Simulation summary

a-In-Zn-O (cation ratio In:Zn = 2:1), O atom (bonded to 3 In and 2 Zn at 1.98 to 2.53 Å), defect-free, quenched sample 6 / HSE06 on r²SCAN geometries (remark: such values missed their lab check; a learned potential made the glass) / NQCC C_Q for ¹⁷O: -2.16 MHz
amorphous In-Ga-Zn oxide (In:Ga:Zn = 2:3:1), O atom (bonded to 1 In and 3 Ga; to 1 In and 2 Ga without the defect; 3.44 Å from the defect) at interstitial H (charge -1; as a hydroxyl; nearest metals Zn at 2.3 Å, Zn at 2.4 Å, In at 2.6 Å, Ga at 2.6 Å and Ga at 2.7 Å) / HSE06 on r²SCAN geometries (remark: such values missed their lab check; a learned potential made the glass; metals trap two of the electrons, and in HSE06 such forms are almost never as stable as charge +1; includes a lasting rearrangement of the glass) / NQCC C_Q for ¹⁷O: -2.18 MHz
a-In-Ga-O (cation ratio In:Ga = 3:1), O atom (bonded to 4 In; 3.55 Å from the defect) (the lower in coupling of 2 such) at interstitial H (charge +1; as a hydroxyl; nearest metals In at 2.4 Å, In at 2.4 Å, In at 2.8 Å, In at 2.9 Å and In at 2.9 Å) / r2SCAN meta-GGA (remark: such values missed their lab check; a learned potential made the glass) / NQCC C_Q for ¹⁷O: -1.72 MHz / asymmetry parameter of the nuclear quadrupole interaction: 0.56
a-In-Zn-O (cation ratio In:Zn = 1:5), O atom (bonded to 1 In and 3 Zn; 2.77 Å from the defect) at interstitial H (charge +1; as a hydroxyl; nearest metals Zn at 2.3 Å, Zn at 2.4 Å, Zn at 2.5 Å, Zn at 2.6 Å and Zn at 3.1 Å) / LAK on r²SCAN geometries (remark: such values missed their lab check; a learned potential made the glass) / NQCC C_Q for ¹⁷O: 1.86 MHz
a-In-Zn-O (cation ratio In:Zn = 1:1), O atom (bonded to 1 In and 3 Zn; 2.91 Å from the defect) at an O vacancy (charge +2; the missing O was bonded to 4 In; nearest metals In at 1.7 Å, In at 2.5 Å, In at 2.7 Å, In at 2.7 Å and Zn at 3.5 Å) / HSE06 on r²SCAN geometries (remark: such values missed their lab check; a learned potential made the glass; the structure isn't a minimum in HSE06) / NQCC C_Q for ¹⁷O: -4.22 MHz
amorphous Ga-Zn oxide (Ga:Zn = 1:2), O atom (neighbours Zn at 1.95 Å (which has 3 O), Zn at 1.99 Å (4 O), Ga at 2.06 Å (5 O), Zn at 2.11 Å (5 O); 2.63 Å from the defect) at an O vacancy (charge +2; the missing O was bonded to 4 Zn; nearest metals Zn at 2.2 Å, Zn at 2.6 Å, Zn at 2.8 Å, Ga at 3.1 Å and Zn at 3.3 Å) / r2SCAN meta-GGA (remark: such values missed their lab check; a learned potential made the glass; includes a lasting rearrangement of the glass; the sign means little, as η is near 1) / NQCC C_Q for ¹⁷O: 2.41 MHz / asymmetry parameter of the nuclear quadrupole interaction: 0.89
amorphous mixed oxide of indium, gallium and zinc in the atomic proportions 2:1:1, O atom (bonded to 2 In, 1 Ga and 1 Zn; 2.94 Å from the defect) at an O vacancy (charge +2; the missing O was bonded to 2 In, 1 Ga and 1 Zn; nearest metals In at 2.1 Å, Ga at 2.4 Å, In at 2.7 Å, Zn at 2.7 Å and In at 3.5 Å) / r2SCAN meta-GGA (remark: such values missed their lab check; a learned potential made the glass) / NQCC C_Q for ¹⁷O: -1.15 MHz / asymmetry parameter of the nuclear quadrupole interaction: 0.47
a-Ga-Zn-O (cation ratio Ga:Zn = 1:5), O atom (bonded to 1 Ga and 2 Zn; 3.26 Å from the defect) at an O vacancy with one H 2.5 Å away (charge -1; as H on metal; the missing O was bonded to 1 Ga and 3 Zn; the metals nearest to the vacant site are Ga at 1.6 Å, Zn at 1.6 Å, Zn at 1.7 Å, Zn at 2.5 Å and Ga at 3.2 Å) / HSE06 on r²SCAN geometries (remark: such values missed their lab check; a learned potential made the glass; metals trap two of the electrons, and in HSE06 such forms are almost never as stable as charge +1) / NQCC C_Q for ¹⁷O: 4.79 MHz
amorphous In-Ga oxide (In:Ga = 1:2), O atom (bonded to 2 In and 1 Ga at 1.82 to 2.19 Å), defect-free, quenched sample 6 / HSE06 on r²SCAN geometries (remark: such values missed their lab check; a learned potential made the glass) / NQCC C_Q for ¹⁷O: 5.71 MHz
amorphous In-Zn oxide (In:Zn = 5:1), O atom (bonded to 1 In and 3 Zn; 3.13 Å from the defect) at an O vacancy holding two H (charge +2; as one H on metal and a hydroxyl; the missing O was bonded to 2 In and 1 Zn; nearest metals Zn at 1.9 Å, In at 2.3 Å, In at 2.5 Å, Zn at 2.7 Å and In at 3.4 Å) / HSE06 on r²SCAN geometries (remark: such values missed their lab check; a learned potential made the glass) / NQCC C_Q for ¹⁷O: -0.41 MHz
a-In-Ga-O (cation ratio In:Ga = 1:1), O atom (bonded to 2 In and 1 Ga; 3.60 Å from the defect) at an O vacancy (charge 0; the missing O was bonded to 3 In and 1 Ga; nearest metals In at 1.7 Å, Ga at 1.8 Å, In at 2.2 Å, In at 2.6 Å and Ga at 3.0 Å) / r2SCAN meta-GGA (remark: such values missed their lab check; a learned potential made the glass) / NQCC C_Q for ¹⁷O: 4.62 MHz / asymmetry parameter of the nuclear quadrupole interaction: 0.79
amorphous phase of InGaZnO4 (3 K/ps quench), O atom (bonded to 4 Zn; 3.46 Å from the defect) at an O vacancy holding one H (charge -1; as H on metal; the missing O was bonded to 2 In and 1 Zn; nearest metals In at 1.8 Å, In at 1.9 Å, Zn at 2.2 Å, Ga at 3.3 Å and Zn at 3.5 Å) / r2SCAN meta-GGA (remark: such values missed their lab check; a learned potential made the glass; it may ionize in a larger cell; metals trap two of the electrons, and in HSE06 such forms are almost never as stable as charge +1) / NQCC C_Q for ¹⁷O: -1.42 MHz / asymmetry parameter of the nuclear quadrupole interaction: 0.18
amorphous mixed oxide of indium, gallium and zinc in the atomic proportions 3:1:1, O atom (bonded to 2 In and 2 Zn; 3.98 Å from the defect) at interstitial H (charge -1; as H on metal; nearest metals In at 1.9 Å, In at 1.9 Å, Ga at 3.2 Å, Ga at 3.3 Å and Ga at 3.3 Å) / r2SCAN meta-GGA (remark: such values missed their lab check; a learned potential made the glass; usually not the lowest form at this charge) / NQCC C_Q for ¹⁷O: 2.74 MHz / asymmetry parameter of the nuclear quadrupole interaction: 0.87
a-In-Ga-O (cation ratio In:Ga = 1:5), O atom (bonded to 1 In and 2 Ga at 1.86 to 2.20 Å) (the lower in coupling of 2 such), defect-free, quenched sample 8 / r2SCAN meta-GGA (remark: such values missed their lab check; a learned potential made the glass) / NQCC C_Q for ¹⁷O: 3.43 MHz / asymmetry parameter of the nuclear quadrupole interaction: 0.32
non-crystalline In2O3, O atom (bonded to 3 In; 3.95 Å from the defect) at an O vacancy (charge +2; the missing O was bonded to 3 In; nearest metals In at 2.3 Å, In at 2.4 Å, In at 3.3 Å, In at 3.4 Å and In at 4.0 Å) / HSE06 on r²SCAN geometries (remark: such values missed their lab check; a learned potential made the glass; includes a lasting rearrangement of the glass) / NQCC C_Q for ¹⁷O: 5.82 MHz
amorphous mixed oxide of indium, gallium and zinc in the atomic proportions 3:1:2, O atom (neighbours Ga at 1.82 Å (which has 4 O), Zn at 2.00 Å (3 O), In at 2.11 Å (5 O), Zn at 2.24 Å (6 O); 2.41 Å from the defect) at an O vacancy holding one H (charge -1; as H on metal; the missing O was bonded to 1 In and 2 Zn; nearest metals Zn at 1.8 Å, In at 1.9 Å, Zn at 1.9 Å, In at 3.1 Å and Ga at 3.5 Å) / LAK on r²SCAN geometries (remark: such values missed their lab check; a learned potential made the glass; it may ionize in a larger cell; metals trap two of the electrons, and in HSE06 such forms are almost never as stable as charge +1; the sign means little, as η is near 1) / NQCC C_Q for ¹⁷O: 2.05 MHz / asymmetry parameter of the nuclear quadrupole interaction: 0.90
amorphous Ga-Zn oxide (Ga:Zn = 5:1), O atom (bonded to 3 Ga and 1 Zn; 3.73 Å from the defect) at interstitial H (charge +1; as a hydroxyl; nearest metals Ga at 2.3 Å, Ga at 2.5 Å, Zn at 2.6 Å, Ga at 2.6 Å and Zn at 3.1 Å) / r2SCAN meta-GGA (remark: such values missed their lab check; a learned potential made the glass) / NQCC C_Q for ¹⁷O: 2.36 MHz / asymmetry parameter of the nuclear quadrupole interaction: 0.78
amorphous In-Ga-Zn oxide (In:Ga:Zn = 1:2:1), O atom (bonded to 3 Ga and 1 Zn at 1.91 to 2.08 Å), defect-free, quenched sample 5 / r2SCAN meta-GGA (remark: such values missed their lab check; a learned potential made the glass) / NQCC C_Q for ¹⁷O: -2.13 MHz / asymmetry parameter of the nuclear quadrupole interaction: 0.42
a-Ga-Zn-O (cation ratio Ga:Zn = 2:1), O atom (bonded to 3 Ga; 3.85 Å from the defect) at an O vacancy (charge +2; the missing O was bonded to 2 Ga and 1 Zn; nearest metals Zn at 1.7 Å, Ga at 2.2 Å, Ga at 2.6 Å, Ga at 3.1 Å and Zn at 3.1 Å) / LAK on r²SCAN geometries (remark: such values missed their lab check; a learned potential made the glass; includes a lasting rearrangement of the glass) / NQCC C_Q for ¹⁷O: 5.43 MHz
amorphous mixed oxide of indium, gallium and zinc in the atomic proportions 2:1:2, O atom (bonded to 2 In and 2 Zn; 3.66 Å from the defect) at interstitial H (charge -1; as a hydroxyl; nearest metals Zn at 2.4 Å, Zn at 2.5 Å, In at 2.7 Å, In at 2.9 Å and In at 3.0 Å) / LAK on r²SCAN geometries (remark: such values missed their lab check; a learned potential made the glass; it may ionize in a larger cell; metals trap two of the electrons, and in HSE06 such forms are almost never as stable as charge +1; includes a lasting rearrangement of the glass) / NQCC C_Q for ¹⁷O: 2.56 MHz
a-Ga-Zn-O (cation ratio Ga:Zn = 1:1), O atom (bonded to 2 Ga and 1 Zn at 1.85 to 1.89 Å), defect-free, quenched sample 3 / HSE06 on r²SCAN geometries (remark: such values missed their lab check; a learned potential made the glass) / NQCC C_Q for ¹⁷O: 6.00 MHz
amorphous mixed oxide of indium, gallium and zinc in the atomic proportions 1:4:1, O atom (bonded to 2 Ga and 1 Zn; 2.48 Å from the defect) at an O vacancy holding two H (charge 0; as two H on metals; the missing O was bonded to 2 Ga and 1 Zn; nearest metals Ga at 1.8 Å, Ga at 2.4 Å, Zn at 2.6 Å, Ga at 3.0 Å and Ga at 3.6 Å) / r2SCAN meta-GGA (remark: such values missed their lab check; a learned potential made the glass; includes a lasting rearrangement of the glass) / NQCC C_Q for ¹⁷O: 4.10 MHz / asymmetry parameter of the nuclear quadrupole interaction: 0.67
amorphous In-Ga-Zn oxide (In:Ga:Zn = 1:1:4), O atom (neighbours Ga at 1.87 Å (which has 4 O), Zn at 1.96 Å (4 O), In at 2.07 Å (4 O); 3.14 Å from the defect) at interstitial H (charge -1; as H on metal; nearest metals Zn at 1.9 Å, In at 1.9 Å, Zn at 2.2 Å, Zn at 2.5 Å and Zn at 3.2 Å) / HSE06 on r²SCAN geometries (remark: such values missed their lab check; a learned potential made the glass; usually not the lowest form at this charge; includes a lasting rearrangement of the glass) / NQCC C_Q for ¹⁷O: 5.08 MHz / asymmetry parameter of the nuclear quadrupole interaction: 0.52
amorphous mixed oxide of indium, gallium and zinc in the atomic proportions 2:2:1, O atom (bonded to 3 In; 3.22 Å from the defect) at interstitial H (charge +1; as a hydroxyl; nearest metals In at 2.7 Å, Zn at 2.9 Å, In at 3.0 Å, Zn at 3.0 Å and In at 3.0 Å) / LAK on r²SCAN geometries (remark: such values missed their lab check; a learned potential made the glass; includes a lasting rearrangement of the glass) / NQCC C_Q for ¹⁷O: 4.65 MHz
amorphous mixed oxide of indium, gallium and zinc in the atomic proportions 5:1:6, O atom (bonded to 4 In at 2.13 to 2.38 Å), defect-free, quenched sample 6 / HSE06 on r²SCAN geometries (remark: such values missed their lab check; a learned potential made the glass) / NQCC C_Q for ¹⁷O: -2.50 MHz
amorphous mixed oxide of indium, gallium and zinc in the atomic proportions 1:3:6, O atom (bonded to 1 Ga and 3 Zn at 1.85 to 2.45 Å), defect-free, quenched sample 8 / r2SCAN meta-GGA (remark: such values missed their lab check; a learned potential made the glass) / NQCC C_Q for ¹⁷O: 2.57 MHz / asymmetry parameter of the nuclear quadrupole interaction: 0.81
amorphous In-Ga-Zn oxide (In:Ga:Zn = 10:1:1), O atom (bonded to 3 In; 2.44 Å from the defect) at an O vacancy (charge 0; the missing O was bonded to 2 In, 1 Ga and 1 Zn; nearest metals In at 1.4 Å, Ga at 1.7 Å, In at 2.5 Å, Zn at 2.6 Å and In at 3.5 Å) / LAK on r²SCAN geometries (remark: such values missed their lab check; a learned potential made the glass) / NQCC C_Q for ¹⁷O: 4.31 MHz
amorphous Ga2O3, O atom (bonded to 3 Ga; 3.46 Å from the defect) at an O vacancy holding one H (charge -1; as H on metal; the missing O was bonded to 3 Ga; nearest metals Ga at 1.4 Å, Ga at 1.5 Å, Ga at 2.6 Å, Ga at 2.8 Å and Ga at 3.4 Å) / LAK on r²SCAN geometries (remark: such values missed their lab check; a learned potential made the glass; the structure isn't a minimum in HSE06; metals trap two of the electrons) / NQCC C_Q for ¹⁷O: 6.07 MHz
amorphous mixed oxide of indium, gallium and zinc in the atomic proportions 3:2:1, O atom (bonded to 1 In, 1 Ga and 1 Zn; 2.87 Å from the defect) at interstitial H (charge -1; as H on metal; nearest metals Zn at 1.7 Å, In at 1.8 Å, In at 2.6 Å, In at 3.3 Å and Ga at 3.7 Å) / r2SCAN meta-GGA (remark: such values missed their lab check; a learned potential made the glass; usually not the lowest form at this charge) / NQCC C_Q for ¹⁷O: 4.99 MHz / asymmetry parameter of the nuclear quadrupole interaction: 0.03
amorphous In-Zn oxide (In:Zn = 1:2), O atom (bonded to 2 In and 2 Zn at 1.97 to 2.20 Å), defect-free, quenched sample 3 / r2SCAN meta-GGA (remark: such values missed their lab check; a learned potential made the glass) / NQCC C_Q for ¹⁷O: 1.64 MHz / asymmetry parameter of the nuclear quadrupole interaction: 0.74
amorphous In-Ga oxide (In:Ga = 2:1), O atom (of a hydroxyl; neighbours Ga at 1.93 Å (which has 6 O), In at 2.08 Å (5 O); H at 1.011 Å; 1.01 Å from the defect) at an O vacancy holding two H (charge +2; as one H on metal and a hydroxyl; the missing O was bonded to 2 In and 2 Ga; nearest metals Ga at 1.8 Å, Ga at 1.9 Å, In at 2.7 Å, In at 3.2 Å and Ga at 3.5 Å) / r2SCAN meta-GGA (remark: such values missed their lab check; a learned potential made the glass; includes a lasting rearrangement of the glass) / NQCC C_Q for ¹⁷O: 5.91 MHz / asymmetry parameter of the nuclear quadrupole interaction: 0.29
amorphous mixed oxide of indium, gallium and zinc in the atomic proportions 4:1:1, O atom (bonded to 2 In and 1 Ga; 2.54 Å from the defect) at an O vacancy holding one H (charge -1; as H on metal; the missing O was bonded to 2 In, 1 Ga and 1 Zn; nearest metals In at 1.7 Å, Ga at 1.8 Å, Zn at 2.3 Å, In at 2.5 Å and Zn at 3.8 Å) / HSE06 on r²SCAN geometries (remark: such values missed their lab check; a learned potential made the glass; metals trap two of the electrons, and in HSE06 such forms are almost never as stable as charge +1) / NQCC C_Q for ¹⁷O: 6.28 MHz